Q: What does r2SCAN shifted to the HSE06 gap give for RhGeTe [Pbca, no. 61]?
A: The calculated onset above band gap is 0.61 eV, the onset of direct absorption at 10 per μm is 1.38 eV, the direct absorption at 589 nm is 44 per μm and the efficiency of an ideal solar cell 0.5 μm thick by direct absorption is 15.6 %.

Task: estimate the HSE06 result for Na3Nd2TmTe6 [C2/m] (remark: 4f levels left out).
Answer: calculated least direct gap 2.33 eV, calculated band gap with spin-orbit coupling 1.44 eV and calculated least direct gap with spin-orbit coupling 2.22 eV

Task: estimate the r2SCAN result for MoPt9Al2 [P4/mmm, no. 123].
Answer: states at Fermi level with spin-orbit coupling 0.43 per eV per atom

Q: What does r2SCAN+rVV10 give for Na2LiBr3 [C2/m]?
A: The hole mass (at 7° from the normal to the bc plane) is 2.1 m_e, the hole mass (along b) is 2.2 m_e and the hole mass (at 7° from c) is 2.2 m_e.